First-principles data

| Crystal | System | Theory | Remark | ΔEB(S 2p) relative to the perfect crystal [eV] | Initial-state term of ΔEB(S 2p) (defective minus perfect crystal) [eV] | Final-state contribution to the S 2p core-level shift relative to the perfect crystal [eV] |
|---|---|---|---|---|---|---|
| zinc-blende ZnS | (Vac_S–Vac_S) defect complex, charge 0, atom: S with 4 Zn at 2.27 to 2.37 Å, 3.8 Å from the defect | r2SCAN ΔSCF | such values missed their lab check, which had only other elements | 0.21 | 0.24 | -0.03 |